Relaxed structures from a DFT study of an O vacancy near the interface of HfO2 on In-terminated InP(001)

They can include metastable forms and reference structures, such as a clean host or a free molecule. Learned potentials proposed many of the starting structures, and made any amorphous part.

A periodic cell (H2Hf40In48O90P40, charge +2), relaxed in r2SCAN:
220
Lattice="11.8136 0 0 0 11.8136 0 -0.8021 0.7051 27.9106" pbc="T T T"
H 9.506 10.535 0.056
O 1.394 1.642 0.21
In 5.311 9.193 0.203
In 9.144 5.657 0.28
In 11.735 8.844 0.307
In 8.674 0.116 0.675
In 11.499 3.046 0.786
In 2.788 0.125 1.141
P 7.165 4.52 1.532
P 1.303 4.803 1.637
P 10.071 7.54 1.694
P 4.012 7.557 1.665
P 6.894 10.49 1.791
P 4.344 1.92 1.858
P 1.082 10.389 2.012
P 9.97 1.647 2.178
In 5.627 6.06 3.021
In 2.645 3.334 3.219
In 11.574 6.076 3.22
In 8.467 9.004 3.15
In 5.598 0.2 3.348
In 8.423 3.209 3.387
In 2.658 8.924 3.371
In 11.498 0.133 3.498
P 7.033 7.505 4.627
P 1.251 1.718 4.708
P 4.188 4.705 4.685
P 10.018 4.669 4.726
P 9.937 10.409 4.742
P 7.037 1.66 4.836
P 1.134 7.521 4.806
P 4.088 10.519 4.768
In 2.623 0.204 6.236
In 11.499 3.139 6.164
In 5.543 3.182 6.218
In 2.676 6.086 6.217
In 8.509 6.104 6.191
In 5.601 9.004 6.162
In 11.455 9.015 6.235
In 8.549 11.953 6.223
P 1.151 4.622 7.646
P 10.046 1.629 7.651
P 4.074 1.715 7.687
P 7.036 4.634 7.693
P 9.979 7.549 7.688
P 4.111 7.583 7.689
P 1.114 10.535 7.674
P 7.073 10.463 7.665
In 5.589 12.005 9.036
In 8.549 3.116 9.082
In 11.485 6.087 9.124
In 2.583 9.042 9.13
In 2.592 3.185 9.159
In 5.548 6.097 9.181
In 8.533 9.006 9.18
In 11.476 11.983 9.195
P 7.065 1.624 10.537
P 4.087 10.58 10.502
P 1.104 1.735 10.633
P 10.014 4.587 10.563
P 1.109 7.569 10.632
P 4.003 4.687 10.685
P 7.051 7.538 10.658
P 10.055 10.422 10.672
In 5.554 3.118 11.931
In 5.525 9.107 11.959
In 8.525 11.929 11.99
In 2.634 12.051 11.963
In -0.288 3.278 12.133
In 8.536 5.984 12.065
In 2.48 6.145 12.231
In -0.344 8.921 12.25
P 9.958 1.679 13.409
P 4.141 1.657 13.501
P 7.009 4.493 13.484
P 4.055 7.777 13.522
P 7 10.518 13.49
P 1.276 10.555 13.47
P 9.938 7.349 13.66
P 0.919 4.782 13.807
In 2.874 3.458 14.653
In 5.64 6.219 14.687
In 11.328 11.866 14.658
In 8.297 2.811 14.889
In 8.36 8.925 14.873
In 5.718 12.102 14.946
In 2.91 9.438 15.071
O 10.115 10.213 15.147
O 3.963 5.168 15.431
In 10.814 6.042 15.725
O 7.068 7.276 15.803
O 7.07 1.48 16.006
O 9.595 4.144 15.952
O 4.377 10.772 16
O -0.455 7.956 16.646
H 2.101 9.13 16.558
O -0.269 11.855 16.748
O 2.831 3.202 16.783
Hf 10.637 9.892 17.025
O 8.563 9.14 17.132
O 0.777 5.585 17.169
Hf 3.149 5.24 17.253
O 9.414 6.183 17.544
O 6.87 3.662 17.736
Hf 7.653 7.378 17.734
Hf 8.778 4.17 17.77
O 2.871 7.192 17.755
O 4.747 1.319 17.875
O 9.075 2.12 17.932
Hf 4.574 11.104 17.937
O 6.57 11.196 17.905
Hf 0.869 7.556 18.143
Hf 6.908 1.567 18.162
O 4.841 5.554 18.225
Hf 2.75 1.945 18.327
O 0.577 2.473 18.277
O 9.669 11.174 18.288
Hf 10.83 1.061 18.401
O 0.439 9.515 18.366
O 2.623 11.757 18.395
O 5.932 7.986 18.551
Hf 0.313 4.406 18.823
O 2.304 4.625 19.107
Hf 8.041 10.278 19.1
O 7.712 5.626 19.163
O 10.104 4.267 19.346
O 3.967 9.688 19.348
Hf 4.219 7.451 19.365
O 8.687 8.108 19.444
Hf 6.014 4.596 19.64
O -0.281 6.605 19.56
O 0.32 11.777 19.62
Hf 1.749 10.335 19.71
O 7.673 0.553 19.83
O 6.189 2.655 19.889
O 2.025 8.13 19.947
Hf 9.53 6.379 19.998
O 3.25 2.473 20.141
O 10.416 1.536 20.499
O 4.25 5.541 20.607
O 9.418 10.327 20.642
O 6.769 9.862 20.716
O 0.453 4.142 20.792
O 5.062 12.044 20.769
Hf 2.47 4.299 21.23
O 4.74 7.937 21.347
Hf 4.856 10.083 21.337
Hf 10.972 11.517 21.323
Hf 10.297 3.352 21.418
O 0.548 9.887 21.425
O 2.837 11.058 21.442
Hf 6.811 1.448 21.461
O 6.563 5.032 21.595
O 9.391 5.24 21.667
Hf 3.497 1.22 21.797
Hf 1.197 7.828 21.854
O 8.319 2.811 21.995
Hf 8.212 9.954 22.206
O 2.088 2.677 22.301
O 1.946 5.977 22.394
O 5.088 2.132 22.548
Hf 5.083 6.168 22.459
O 8.23 8.017 22.55
O 0.499 12.292 22.628
O 7.013 11.658 22.716
O 9.793 11.097 22.936
O -0.323 7.714 22.984
O 2.478 8.816 22.997
O -0.547 3.283 23.103
O 4.019 4.529 23.092
Hf 7.962 4.634 23.216
O 4.848 10.194 23.346
Hf 1.66 10.72 23.314
O 2.799 0.723 23.74
Hf 0.816 2.094 23.911
O 6.591 6.029 23.941
O 4.069 6.778 24.223
O 9.17 5.989 24.328
O 6.704 3.271 24.361
O 8.02 9.874 24.354
O 0.045 10.036 24.397
Hf 4.734 3.057 24.468
Hf 2.262 5.688 24.499
Hf 8.07 7.769 24.53
O 9.119 3.487 24.587
Hf 6.333 11.074 24.612
O 2.256 3.6 24.686
O 10.901 0.913 24.77
O 6.006 8.354 24.76
Hf 3.873 8.838 24.8
O 5.262 0.992 24.938
O 0.227 5.917 24.887
Hf 9.911 10.792 24.904
Hf -0.062 8.066 24.976
O 2.584 10.39 25.115
O 2.022 7.653 25.311
O 8.076 12.104 25.338
Hf 10.449 4.759 25.352
O 9.837 8.619 25.403
Hf 7.995 2.216 25.685
O 0 3.261 25.798
Hf 5.556 6.567 25.815
Hf 3.462 12.121 25.805
O 1.504 1.234 25.916
O 5.066 4.603 25.975
O 4.951 10.477 26.062
O 3.771 2.409 26.423
O 7.413 6.911 26.445
Hf -0.53 1.213 26.652
Hf 1.903 3.284 26.687
O 2.322 5.254 26.682
O 4.26 7.869 26.71
O 10.73 11.1 26.821
O 9.568 2.174 27.011
O 0.213 8.197 27.11
O 9.796 5.108 27.225
O 6.815 2.274 27.314
In 2.001 7.168 27.574
O 3.192 11.562 27.739
In 5.186 3.47 27.858

A periodic cell (H2Hf40In48O90P40, charge +2), relaxed in r2SCAN:
220
Lattice="11.8136 0 0 0 11.8136 0 -0.8021 0.7051 27.9106" pbc="T T T"
In 5.359 9.147 0.145
O 1.35 1.621 0.182
In 9.206 5.63 0.162
In 11.67 8.878 0.347
H 9.772 10.489 0.418
In 8.818 0.156 0.623
In 11.566 3.094 0.755
In 2.804 0.092 1.079
P 7.201 4.545 1.454
P 4.035 7.548 1.615
P 1.323 4.828 1.68
P 10.048 7.491 1.677
P 6.958 10.516 1.673
P 4.337 1.925 1.772
P 1.104 10.395 2.005
P 10.032 1.721 2.156
In 5.668 6.08 2.982
In 8.477 9.033 3.099
In 5.64 0.204 3.249
In 2.705 3.331 3.214
In 11.572 6.108 3.24
In 8.448 3.259 3.347
In 2.706 8.929 3.34
In 11.534 0.171 3.474
P 7.063 7.534 4.603
P 1.289 1.745 4.703
P 4.235 4.727 4.664
P 10.037 4.69 4.734
P 9.966 10.432 4.7
P 4.137 10.545 4.721
P 7.056 1.677 4.768
P 1.17 7.551 4.792
In 5.637 9.036 6.146
In 2.68 0.228 6.217
In 8.567 0.165 6.181
In 5.59 3.196 6.197
In 11.538 3.167 6.166
In 2.714 6.109 6.203
In 8.54 6.149 6.192
In 11.489 9.054 6.218
P 10.058 1.657 7.622
P 1.195 4.653 7.649
P 4.124 1.739 7.685
P 7.075 4.654 7.68
P 4.155 7.606 7.677
P 10.021 7.59 7.691
P 7.109 10.495 7.657
P 1.154 10.571 7.659
In 8.583 3.141 9.088
In 11.52 6.115 9.134
In 2.631 9.076 9.116
In 5.643 12.04 9.054
In 2.651 3.223 9.168
In 5.599 6.123 9.18
In 8.575 9.05 9.193
In 11.494 12.024 9.167
P 4.133 10.607 10.506
P 7.115 1.659 10.574
P 1.107 1.789 10.605
P 10.039 4.615 10.58
P 1.153 7.611 10.623
P 4.092 4.696 10.707
P 7.117 7.545 10.666
P 10.067 10.511 10.684
In 5.601 9.133 11.95
In 2.64 12.103 11.914
In 5.664 3.169 12.023
In 8.563 5.977 12.133
In 8.573 12.012 12.087
In -0.296 3.278 12.156
In 2.57 6.198 12.196
In -0.311 8.998 12.21
P 1.302 10.619 13.429
P 4.125 1.695 13.465
P 4.16 7.774 13.504
P 7.052 10.523 13.529
P 9.992 1.747 13.581
P 10.003 7.423 13.635
P 7.15 4.443 13.652
P 1.003 4.802 13.759
In 2.942 3.497 14.699
In 5.692 6.182 14.722
In -0.414 11.882 14.744
In 8.411 8.92 14.934
In 5.623 12.063 14.895
In 2.875 9.38 14.994
O 10.224 10.164 15.199
In 8.422 2.774 15.281
O 3.937 5.255 15.478
In 11.109 6.076 15.543
O 7.143 7.214 15.865
O 6.789 1.579 15.957
O 4.289 10.724 15.98
O 9.637 4.611 16.198
H 1.869 8.879 16.279
O 2.822 3.278 16.82
O -0.276 11.889 16.823
O 11.059 7.83 16.905
O 8.453 9.227 17.122
Hf 10.64 9.941 17.097
O 0.77 5.584 17.152
Hf 3.02 5.337 17.265
O 8.936 2.159 17.398
O 4.68 1.306 17.819
O 6.945 3.773 17.838
O 2.651 7.254 17.82
Hf 7.387 7.522 17.83
O 6.506 11.252 17.83
Hf 4.526 11.075 17.906
Hf 8.929 4.287 17.991
Hf 6.773 1.675 18.06
O 0.635 2.382 18.209
O 4.758 5.691 18.242
O 9.609 11.284 18.225
Hf 2.705 1.916 18.284
O 0.519 9.448 18.298
Hf 0.595 7.452 18.396
O 5.704 8.204 18.418
O 2.591 11.726 18.381
Hf 10.734 1.19 18.487
Hf 0.17 4.3 18.752
O 10.367 5.702 18.755
O 7.744 5.822 19.028
Hf 7.986 10.412 18.994
O 2.137 4.773 19.137
O 10.213 3.252 19.176
Hf 4.037 7.493 19.387
O 8.547 8.264 19.366
O 3.884 9.722 19.375
Hf 5.995 4.668 19.567
O 0.262 11.726 19.584
O 7.641 0.694 19.692
Hf 1.734 10.315 19.705
O 6.027 2.722 19.862
O 2.06 8.107 20.034
O 3.133 2.504 20.092
O -0.405 7.38 20.279
Hf 9.461 6.84 20.48
O 10.362 1.372 20.644
O 4.153 5.546 20.613
O 6.739 9.92 20.642
O 9.408 10.375 20.554
O 0.305 4.197 20.743
O 5.006 12.066 20.705
Hf 2.361 4.346 21.2
O 4.764 7.95 21.319
Hf 4.825 10.107 21.305
Hf 11.004 11.431 21.345
Hf 6.722 1.449 21.378
Hf 10.285 3.255 21.409
O 2.82 11.066 21.449
O 6.552 5.09 21.494
O 9.331 5.088 21.52
O 0.57 9.862 21.453
Hf 3.418 1.245 21.749
Hf 1 7.784 21.862
O 8.243 2.754 21.958
Hf 8.221 9.941 22.075
O 8.521 7.902 22.219
O 2.003 2.697 22.265
O 1.858 5.953 22.432
Hf 5.038 6.164 22.412
O 5.024 2.126 22.501
O 6.999 11.642 22.638
O 0.528 12.269 22.634
O 9.771 11.045 22.899
O 2.407 8.772 23.045
O -0.59 3.303 23.145
O 3.989 4.53 23.089
Hf 7.913 4.531 23.149
O -0.427 7.678 23.113
O 4.791 10.179 23.31
Hf 1.684 10.682 23.323
O 2.832 0.763 23.736
O 6.616 6.027 23.833
Hf 0.802 2.064 23.909
O 8.037 9.746 24.149
O 9.184 5.886 24.16
O 4.071 6.772 24.204
O 6.639 3.254 24.291
Hf 4.673 3.031 24.413
Hf 8.13 7.669 24.396
O 0.049 10.004 24.401
Hf 2.266 5.67 24.524
Hf 6.341 10.967 24.531
O 9.032 3.398 24.589
O 6.062 8.336 24.623
O 10.888 0.86 24.733
O 2.236 3.579 24.678
Hf 3.855 8.813 24.785
O 5.354 0.947 24.909
O 0.237 5.891 24.92
Hf 9.901 10.714 24.86
Hf -0.03 8.055 25.054
O 2.591 10.382 25.123
Hf 10.463 4.66 25.223
O 8.065 11.925 25.344
O 2.049 7.613 25.423
O 9.806 8.554 25.365
Hf 7.879 2.083 25.592
Hf 5.603 6.568 25.741
O -0.025 3.19 25.78
Hf 3.518 12.099 25.775
O 1.506 1.187 25.91
O 5.044 4.617 25.917
O 4.971 10.439 26
O 7.515 6.882 26.29
O 3.789 2.379 26.36
Hf -0.57 1.158 26.619
Hf 1.903 3.218 26.675
O 2.29 5.187 26.717
O 4.411 7.886 26.667
O 10.728 11.036 26.763
O 9.451 1.981 26.947
O 9.842 5.044 27.122
O 0.138 8.176 27.172
O 6.803 2.252 27.265
In 1.862 7.058 27.678
O 3.256 11.551 27.709
In 5.202 3.489 27.796

A periodic cell (H2Hf40In48O90P40), relaxed in r2SCAN:
220
Lattice="11.8136 0 0 0 11.8136 0 -0.8021 0.7051 27.9106" pbc="T T T"
O 1.284 1.654 0.239
In 9.124 5.621 0.168
In 11.655 8.835 0.241
In 5.281 9.228 0.229
In 8.618 0.145 0.593
In 11.467 3.12 0.743
In 2.706 0.137 1.132
P 7.145 4.516 1.494
P 3.985 7.548 1.632
P 10.008 7.515 1.643
P 1.266 4.839 1.654
P 4.276 1.926 1.849
P 6.874 10.519 1.805
P 1.016 10.369 1.974
P 9.952 1.648 2.104
In 5.607 6.051 3.002
In 8.439 9 3.143
In 2.591 3.337 3.23
In 11.517 6.09 3.221
In 8.4 3.191 3.345
In 2.619 8.919 3.335
In 5.549 0.211 3.35
In 11.457 0.138 3.466
P 7.01 7.491 4.621
P 1.213 1.7 4.71
P 9.981 4.649 4.715
P 4.169 4.698 4.678
P 9.921 10.406 4.734
P 7.022 1.659 4.822
P 1.112 7.521 4.797
P 4.049 10.502 4.755
In 2.598 0.185 6.246
In 11.466 3.128 6.176
In 5.536 3.179 6.225
In 2.661 6.086 6.222
In 8.487 6.085 6.202
In 5.575 8.993 6.166
In 11.452 9.023 6.245
In 8.534 11.952 6.23
P 1.143 4.603 7.638
P 10.03 1.616 7.678
P 4.083 1.681 7.677
P 7.028 4.615 7.716
P 9.983 7.531 7.677
P 4.105 7.567 7.707
P 7.064 10.448 7.657
P 1.112 10.518 7.709
In 8.531 3.094 9.145
In 11.492 6.077 9.142
In 5.594 11.98 9.072
In 2.597 3.155 9.15
In 5.546 6.08 9.225
In 2.589 9.022 9.19
In 8.544 8.997 9.178
In 11.485 11.984 9.243
P 7.049 1.592 10.596
P 10.03 4.574 10.58
P 4.122 10.544 10.55
P 1.16 1.708 10.657
P 3.996 4.64 10.683
P 1.131 7.517 10.668
P 7.083 7.532 10.662
P 10.055 10.403 10.685
In 5.471 3.051 12.011
In 5.593 9.089 12.03
In 2.728 12.065 12.048
In -0.216 3.294 12.15
In 8.581 6.005 12.102
In 8.508 11.868 12.059
In 2.483 6.038 12.299
In -0.334 8.892 12.267
P 10.052 1.64 13.344
P 7.004 4.486 13.42
P 4.116 7.658 13.496
P 1.334 10.502 13.458
P 7.004 10.504 13.616
P 4.064 1.719 13.662
P 9.993 7.341 13.721
P 1.019 4.659 13.887
In -0.402 11.854 14.643
In 8.415 2.88 14.744
In 5.62 6.09 14.763
In 8.425 8.896 14.969
In 2.967 9.31 15.026
In 5.708 0.387 15.058
O 10.203 10.202 15.17
In 2.643 3.137 15.415
O 4.058 5.119 15.715
In 11.159 5.975 15.674
O 7.391 1.423 15.847
O 9.55 4.312 15.824
O 7.104 7.159 15.853
O 4.49 10.506 15.972
H 2.075 8.82 16.412
O -0.349 7.93 16.736
O -0.11 11.814 16.718
Hf 10.788 9.852 17.015
O 1.079 5.68 17.151
O 8.683 8.988 17.154
O 5.272 1.013 17.377
Hf 3.244 5.228 17.491
Hf 9.032 4.063 17.716
O 9.261 2.016 17.806
O 7.099 3.515 17.769
Hf 7.221 7.369 17.811
O 6.944 11.115 17.768
O 0.075 2.836 17.897
O 10.36 5.731 17.875
O 3.067 7.216 17.874
Hf 4.949 10.721 17.854
Hf 7.298 1.403 17.989
Hf 1.036 7.584 18.221
O 5.832 8.736 18.243
Hf 11.073 1.075 18.324
O 4.398 3.791 18.331
O 5.459 6.249 18.343
O 0.698 9.588 18.31
O 9.843 11.112 18.322
O 3.147 11.818 18.51
Hf 0.16 4.551 18.769
O 7.895 5.59 18.823
Hf 4.166 1.802 18.879
Hf 8.222 10.094 19.008
O 2.092 4.91 19.254
Hf 6.06 4.556 19.365
O 8.52 7.952 19.394
Hf 4.28 7.673 19.476
O 4.06 9.777 19.543
O 9.979 4.135 19.551
O 0.542 11.926 19.62
O 6.028 2.486 19.731
Hf 1.956 10.475 19.674
O 7.756 0.552 19.863
Hf 9.586 6.313 19.936
O -0.183 6.906 19.875
O 2.19 8.217 19.983
O 3.067 2.574 20.324
O 10.45 1.506 20.481
O 4.131 5.728 20.521
O 4.907 12.239 20.526
O 6.821 9.887 20.573
O 9.539 10.12 20.622
O 0.322 4.085 20.78
Hf 2.313 4.354 21.212
Hf 10.991 11.496 21.238
O 0.581 9.925 21.345
Hf 6.759 1.439 21.361
Hf 10.275 3.297 21.43
O 6.485 4.989 21.404
O 4.901 8.076 21.439
Hf 4.989 10.269 21.405
O 2.873 11.115 21.532
O 9.315 5.241 21.662
Hf 0.991 7.825 21.716
Hf 3.292 1.303 21.909
O 8.207 2.778 21.937
Hf 8.206 9.948 22.108
Hf 5.022 6.159 22.329
O 1.919 2.73 22.403
O 1.801 6.02 22.405
O 8.189 8.035 22.49
O 6.673 11.482 22.526
O 4.984 2.086 22.55
O 0.447 12.29 22.617
O 9.685 11.245 22.824
O -0.47 7.762 22.942
O 3.922 4.543 23.048
O 2.307 8.779 23
Hf 7.877 4.647 23.111
O -0.628 3.405 23.229
Hf 1.611 10.694 23.294
O 4.651 10.226 23.403
O 2.682 0.773 23.83
O 6.531 6.066 23.814
Hf 0.719 2.102 23.963
O 4.022 6.803 24.131
O 7.996 9.906 24.247
O 6.567 3.308 24.303
O 9.095 5.984 24.272
O -0.061 10.053 24.327
Hf 4.62 3.046 24.437
Hf 2.209 5.693 24.437
O 8.97 3.473 24.509
Hf 8.032 7.785 24.464
Hf 6.224 10.978 24.595
O 2.193 3.615 24.726
O 5.979 8.445 24.74
O 10.847 0.924 24.762
O 0.167 5.925 24.822
Hf 3.75 8.821 24.762
Hf 9.859 10.838 24.805
O 5.193 0.956 24.938
Hf -0.131 8.063 24.912
O 2.48 10.381 25.138
Hf 10.41 4.698 25.176
O 7.957 12.132 25.163
O 1.959 7.627 25.3
O 9.771 8.623 25.36
Hf 7.842 2.217 25.601
Hf 5.496 6.576 25.709
O -0.072 3.246 25.838
Hf 3.391 12.111 25.825
O 4.968 4.635 25.94
O 1.423 1.229 25.993
O 4.874 10.47 26.091
O 3.708 2.41 26.426
O 7.354 6.888 26.363
O 4.2 7.82 26.646
Hf -0.635 1.219 26.67
Hf 1.837 3.294 26.713
O 2.226 5.255 26.708
O 10.606 11.101 26.774
O 9.421 2.113 26.928
O 9.77 5.07 27.11
O 0.162 8.212 27.062
O 6.711 2.284 27.274
In 1.965 7.189 27.523
In 5.107 3.503 27.825
H 8.493 11.228 27.788
O 3.143 11.57 27.771

A periodic cell (H2Hf40In48O90P40, charge +2), relaxed in r2SCAN:
220
Lattice="11.8136 0 0 0 11.8136 0 -0.8021 0.7051 27.9106" pbc="T T T"
O 1.27 1.687 0.245
In 9.113 5.65 0.206
In 11.655 8.844 0.243
In 5.29 9.218 0.242
In 8.604 0.14 0.574
In 11.47 3.131 0.796
In 2.702 0.147 1.124
P 7.136 4.526 1.503
P 3.979 7.552 1.643
P 1.27 4.858 1.666
P 10.01 7.54 1.659
P 4.269 1.936 1.848
P 6.873 10.524 1.81
P 1.012 10.381 1.97
P 9.936 1.637 2.098
In 5.598 6.056 2.998
In 8.434 9.012 3.145
In 2.594 3.349 3.227
In 11.516 6.107 3.222
In 5.54 0.217 3.338
In 8.394 3.19 3.336
In 2.612 8.93 3.328
In 11.448 0.139 3.457
P 7.002 7.498 4.614
P 1.203 1.71 4.696
P 4.164 4.706 4.683
P 9.974 4.654 4.703
P 9.914 10.415 4.736
P 4.043 10.51 4.749
P 7.012 1.663 4.814
P 1.107 7.536 4.797
In 11.455 3.13 6.148
In 5.569 8.997 6.142
In 2.587 0.196 6.216
In 5.529 3.18 6.205
In 2.653 6.096 6.203
In 8.476 6.09 6.175
In 11.439 9.026 6.23
In 8.518 11.956 6.21
P 1.125 4.613 7.617
P 7.055 10.447 7.647
P 10.018 1.62 7.661
P 4.078 1.679 7.663
P 7.017 4.621 7.7
P 9.958 7.54 7.664
P 4.099 7.574 7.696
P 1.101 10.531 7.687
In 5.576 11.965 9.04
In 8.52 3.101 9.099
In 2.588 3.163 9.091
In 11.458 6.073 9.095
In 2.589 9.049 9.137
In 5.548 6.094 9.192
In 8.527 9.002 9.163
In 11.451 11.967 9.204
P 7.06 1.568 10.556
P 1.151 1.706 10.596
P 9.99 4.591 10.562
P 1.074 7.574 10.601
P 4.121 10.533 10.553
P 3.983 4.641 10.652
P 7.067 7.539 10.661
P 10.036 10.402 10.688
In 5.518 3.052 11.902
In -0.269 3.242 12.039
In 5.581 9.073 12.039
In 2.646 12.02 11.972
In 8.551 6.019 12.096
In 2.481 6.159 12.139
In 8.496 11.865 12.058
In 11.453 8.9 12.268
P 10.061 1.635 13.338
P 6.95 4.486 13.397
P 4.064 7.664 13.521
P 1.317 10.503 13.462
P 4.123 1.632 13.583
P 6.99 10.497 13.619
P 0.873 4.809 13.733
P 9.986 7.322 13.732
In 2.863 3.575 14.452
In 8.423 2.914 14.679
In 5.565 6.08 14.74
In -0.419 11.843 14.656
In 8.426 8.897 14.972
In 2.947 9.347 15.057
In 5.72 12.153 15.114
O 10.2 10.189 15.194
O 7.401 1.433 15.748
O 3.902 4.948 15.655
O 9.424 4.356 15.837
In 11.069 6.035 15.773
O 7.031 7.133 15.806
O 4.496 10.509 16.011
H 2.022 8.859 16.412
O -0.055 11.763 16.724
O -0.344 7.922 16.775
Hf 10.821 9.857 17.037
O 1.138 5.657 17.119
O 8.682 8.858 17.135
O 5.385 0.972 17.477
O 9.404 1.999 17.646
Hf 3.35 5.304 17.572
Hf 8.992 4.008 17.743
O 10.386 5.662 17.841
Hf 7.214 7.299 17.763
O 7.008 10.993 17.752
Hf 7.514 1.211 17.862
O 0.28 2.766 17.892
O 3.105 7.288 17.857
Hf 4.979 10.72 17.904
O 7.131 3.263 18.078
O 4.367 3.707 18.247
O 5.377 6.157 18.203
Hf 1.064 7.568 18.245
Hf 11.156 1.069 18.32
O 5.88 8.666 18.308
O 0.719 9.563 18.331
O 9.768 11.113 18.257
O 3.21 11.813 18.535
Hf 0.221 4.503 18.734
O 7.867 5.548 18.773
Hf 4.273 1.796 19.005
Hf 8.24 9.931 19.013
O 2.147 4.963 19.232
O 8.527 7.874 19.392
O 10.023 4.088 19.505
Hf 6.036 4.57 19.458
Hf 4.312 7.685 19.505
O 4.098 9.771 19.564
O 0.57 11.884 19.609
Hf 1.998 10.458 19.693
O 7.619 0.81 19.842
Hf 9.631 6.26 19.918
O -0.172 6.879 19.85
O 2.229 8.192 19.996
O 5.71 2.756 20.192
O 2.919 2.479 20.271
O 10.467 1.474 20.425
O 4.248 5.705 20.476
O 6.849 9.931 20.557
O 9.533 10.138 20.592
O 4.922 12.239 20.576
O 0.365 4.073 20.739
Hf 2.341 4.328 21.217
Hf 11.024 11.48 21.238
O 0.596 9.905 21.34
Hf 10.289 3.262 21.418
O 6.59 5.122 21.422
Hf 5.012 10.296 21.446
Hf 6.718 1.533 21.457
O 4.913 8.083 21.454
O 2.892 11.078 21.549
O 9.389 5.231 21.637
Hf 1.021 7.818 21.746
Hf 3.226 1.283 21.926
O 8.251 2.813 21.963
Hf 8.216 9.984 22.126
O 1.941 2.766 22.439
O 1.834 6 22.392
Hf 5.068 6.174 22.364
O 8.183 8.073 22.501
O 6.679 11.492 22.541
O 4.892 2.025 22.634
O 0.488 12.294 22.587
O 9.722 11.234 22.82
O 3.97 4.545 23.013
O -0.445 7.755 22.956
O 2.321 8.769 23.019
Hf 7.929 4.686 23.127
O -0.621 3.34 23.18
Hf 1.615 10.679 23.327
O 4.667 10.233 23.431
O 6.556 6.074 23.848
O 2.647 0.753 23.858
Hf 0.726 2.101 23.982
O 6.585 3.298 24.241
O 4.039 6.797 24.158
O 9.132 6.017 24.272
O 8.004 9.928 24.263
O -0.052 10.055 24.34
Hf 4.623 3.053 24.455
O 8.993 3.519 24.544
Hf 2.216 5.701 24.457
Hf 8.039 7.81 24.48
Hf 6.233 11.002 24.624
O 2.231 3.625 24.738
O 10.886 0.915 24.765
O 0.176 5.926 24.84
O 5.991 8.443 24.756
Hf 3.771 8.821 24.795
Hf 9.869 10.849 24.822
Hf -0.124 8.065 24.932
O 5.205 0.966 24.985
O 7.979 12.166 25.136
O 2.492 10.373 25.163
Hf 10.405 4.735 25.259
O 1.969 7.631 25.32
O 9.781 8.646 25.371
Hf 7.843 2.241 25.596
Hf 5.518 6.579 25.74
O -0.056 3.256 25.811
O 5.011 4.63 25.947
Hf 3.395 12.113 25.853
O 1.436 1.238 26.039
O 4.884 10.468 26.107
O 3.714 2.42 26.446
O 7.38 6.902 26.378
Hf -0.634 1.239 26.683
Hf 1.848 3.302 26.727
O 2.244 5.265 26.711
O 4.219 7.826 26.671
O 10.6 11.119 26.787
O 9.427 2.137 26.916
O 0.159 8.213 27.072
O 9.778 5.103 27.161
O 6.718 2.3 27.271
In 1.961 7.189 27.543
H 8.432 11.234 27.713
In 5.114 3.507 27.837
O 3.157 11.569 27.791
